Calculations on triclinic Ag2Cl8CsSn in P-1, No. 2 with r2SCAN+rVV10 yield a m_h* (7° from b) of 0.50 mₑ and a hole mass along an axis tilted 11° from [10−1] of 6.8 mₑ.
Calculations on hexagonal CeK2O9Si3 in P63/m, No. 176 with r2SCAN yield an ab-plane hole mass of 18 mₑ and a c-axis hole mass m_h,c of 1.6 mₑ.
Calculations on monoclinic B6Ba3F2O11 in P21, No. 4 with r2SCAN yield an effective mass of holes in the b direction of 14 mₑ and an a-axis hole mass m_h,a of 15 mₑ.
With r2SCAN+U+rVV10, we obtain for trigonal Br6Cl2Fe2Pd in P-3, No. 147 an ab-plane hole mass of 2.9 mₑ and a c-axis hole mass m_h,c of 8.1 mₑ.
Calculations on Fr2GeS3 in C2/m with r2SCAN+rVV10 yield an effective mass of holes in the b direction of 1.8 mₑ, a m* of holes at 11° from the a-axis of 4.0 mₑ and a m_h at 11° to the (001) plane normal of 6.0 mₑ.
With r2SCAN, we obtain for monoclinic Ag2CaF8Ti in P2/m, No. 10 an effective mass of holes in the b direction of 5.0 mₑ and a hole mass along an axis tilted 2° from [101] of 6.4 mₑ.
Calculations on rhombohedral Al3CrS6 in R3, No. 146 with r2SCAN yield an ab-plane hole mass of 1.4 mₑ and a c-axis hole mass m_h,c of 1.4 mₑ.
With r2SCAN+rVV10, we obtain for monoclinic Br6CaCu2K2 in C2/m, No. 12 an effective mass of holes in the b direction of 1.0 mₑ, a m* of holes at 13° from the a-axis of 3.6 mₑ and a m_h at 13° to the (001) plane normal of 16 mₑ.
Calculations on triclinic Mn2O6SnTl in P1, No. 1 with r2SCAN+U yield a hole mass along an axis tilted 13° from [111] of 4.5 mₑ, an effective hole mass at 19 degrees from the direction perpendicular to the a–c plane of 5.5 mₑ and a hole mass along an axis tilted 10° from [10−1] of 12 mₑ.
Calculations on Li2Sn(OH)6·2H2O in P21/c with r2SCAN yield a m_h* (15° from a*) of 14 mₑ, an effective mass of holes in the b direction of 15 mₑ and a hole effective mass at 15° from the c axis of 16 mₑ.
With r2SCAN+rVV10, we obtain for CsYMgS3 in Cmcm an a-axis hole mass m_h,a of 2.0 mₑ, an effective mass of holes in the b direction of 2.7 mₑ and a c-axis hole mass m_h,c of 12 mₑ.
With r2SCAN, we obtain for NaBe2InF8 in C2/m an effective mass of holes in the b direction of 3.4 mₑ and a hole mass along an axis tilted 6° from [101] of 19 mₑ.
Calculations on rhombohedral BiNi2O6Sm in R3, No. 146 with r2SCAN+U yield an ab-plane hole mass of 6.5 mₑ and a c-axis hole mass m_h,c of 5.2 mₑ.
With r2SCAN+rVV10, we obtain for monoclinic Br6CuRu in C2/m, No. 12 a m_h at 13° to the (001) plane normal of 5.9 mₑ, a m* of holes at 13° from the a-axis of 6.6 mₑ and an effective mass of holes in the b direction of 7.1 mₑ.
With r2SCAN+rVV10, we obtain for monoclinic RbSb2 in C2/m, No. 12 a m_h at 7° to the (001) plane normal of 0.40 mₑ, a m* of holes at 7° from the a-axis of 0.83 mₑ and an effective mass of holes in the b direction of 1.4 mₑ.
Calculations on Tl3CuZn2F9 in C2/m with r2SCAN yield a m* of holes at 19° from the a-axis of 1.9 mₑ, a m_h at 19° to the (001) plane normal of 8.4 mₑ and an effective mass of holes in the b direction of 8.5 mₑ.
With r2SCAN+rVV10, we obtain for trigonal Cl6CsRuTl in P312, No. 149 an ab-plane hole mass of 7.5 mₑ and a c-axis hole mass m_h,c of 35 mₑ.
Calculations on rhombohedral Fe3O24P6SbSr2 in R3, No. 146 with r2SCAN+U yield an ab-plane hole mass of 8.9 mₑ and a c-axis hole mass m_h,c of 6.7 mₑ.
With r2SCAN, we obtain for Sr2Sc2O5 in C2/m a hole effective mass at 4° from the c axis of 0.73 mₑ, an effective mass of holes in the b direction of 3.9 mₑ and a m_h* (4° from a*) of 7.6 mₑ.
Calculations on orthorhombic Cl7Ge2Li3 in Cmc21, No. 36 with r2SCAN yield a c-axis hole mass m_h,c of 1.1 mₑ, an effective mass of holes in the b direction of 2.1 mₑ and an a-axis hole mass m_h,a of 2.5 mₑ.
With r2SCAN+U, we obtain for PbCrNbO6 in P-31c an ab-plane hole mass of 18 mₑ and a c-axis hole mass m_h,c of 5.5 mₑ.
With r2SCAN, we obtain for orthorhombic CaOSeZn in Cmc21, No. 36 an a-axis hole mass m_h,a of 0.21 mₑ, an effective mass of holes in the b direction of 1.7 mₑ and a c-axis hole mass m_h,c of 2.2 mₑ.
With r2SCAN+U, we obtain for trigonal CrLaO6Re in P-31c, No. 163 an ab-plane hole mass of 17 mₑ and a c-axis hole mass m_h,c of 9.5 mₑ.
Calculations on trigonal CaCdCs2I6 in P-3m1, No. 164 with r2SCAN+rVV10 yield an ab-plane hole mass of 1.1 mₑ and a c-axis hole mass m_h,c of 3.4 mₑ.
With r2SCAN+U+rVV10, we obtain for triclinic Br6Fe2I2Na in P-1, No. 2 an a-axis hole mass m_h,a of 1.6 mₑ.
Calculations on monoclinic Cl8KRb2U in P2/m, No. 10 with r2SCAN+U yield a hole mass along an axis tilted 9° from [10−1] of 6.8 mₑ and a hole mass along an axis tilted 23° from [101] of 22 mₑ.
Calculations on triclinic HfO12Sr4Zr3 in P-1, No. 2 with r2SCAN yield a m* of holes at 12° from the a-axis of 3.7 mₑ, a m_h at 3° to the (001) plane normal of 4.2 mₑ and an effective hole mass at 11 degrees from the direction perpendicular to the a–c plane of 4.9 mₑ.
Calculations on monoclinic Cl6Rb2SnTl2 in C2/m, No. 12 with r2SCAN+rVV10 yield a [101] hole mass of 0.78 mₑ, an effective mass of holes in the b direction of 9.6 mₑ and a hole mass along an axis tilted 7° from [10−1] of 34 mₑ.
Calculations on CuTeF6 in C2/c with r2SCAN yield a m* of holes at 23° from the a-axis of 1.2 mₑ, a [101] hole mass of 4.8 mₑ and an effective mass of holes in the b direction of 7.8 mₑ.
Calculations on Ca4FeGa3O10 in P21/c with r2SCAN+U yield an effective mass of holes in the b direction of 4.9 mₑ, a m* of holes at 2° from the a-axis of 12 mₑ and a m_h at 2° to the (001) plane normal of 35 mₑ.
With r2SCAN, we obtain for monoclinic AgF6PdZn in C2/c, No. 15 a hole mass along an axis tilted 17° from [101] of 1.9 mₑ, a hole mass along an axis tilted 16° from [10−1] of 5.9 mₑ and an effective mass of holes in the b direction of 16 mₑ.
With r2SCAN+rVV10, we obtain for Y6MnBr10 in P-1 a hole effective mass at 12° from the c axis of 1.2 mₑ, a hole mass along an axis tilted 22° from [1−1−1] of 2.6 mₑ and a m_h* (19° from a*) of 7.3 mₑ.